compound & space group & system & theory & remark & highest phonon wavenumber at q = 0 (without LO–TO splitting) [cm^-1] \\
\hline
Rb5CuO2Te & P4/mmm & - & r2SCAN & without LO-TO splitting & 622 \\
MgSc2Pd3 & P4/mmm & at a pressure of 10 GPa & HSE06 & without LO-TO splitting & 319 \\
Sb2Se5 & C2/c & - & MACE-MPA-0 (machine-learned potential) & without LO-TO splitting & 226 \\
Ba3MoO6 & C2/m & - & r²SCAN+D3(BJ) & without LO-TO splitting & 766 \\
AgCuIn2Te4 & I-4 & - & PBE0 & without LO-TO splitting & 173 \\
Cu3VSe3Te & R3m & - & LDA+U & without LO-TO splitting & 356 \\
Cu2CdSnS2Te2 & Fmm2 & at a pressure of 2 GPa & r2SCAN & without LO-TO splitting & 308 \\
Mg2SnGeP4 & I-4 & - & PET-MAD-S 1.6 (machine-learned potential) & without LO-TO splitting & 370 \\